DFT results

Crystal, Symmetry, System, Theory, Smallest-magnitude principal value of the ¹³C hyperfine tensor [MHz], A(¹³C) principal value (second largest in magnitude) [MHz], ¹³C hyperfine principal value A_zz (largest in magnitude) [MHz], Part of the ¹³C hyperfine constant a_iso due to core-electron spin polarization [MHz]
3C-SiC, F-43m, "Ga on Si's site, 3C polytype, charge 0, spin 1/2, about C3v symmetry, nucleus: C with 4 Si at 1.88 to 1.89 Å, 6.31 Å from the atom with the most spin, mean of 3 alike", HSE, 0.39, 0.42, 5.70, -1.95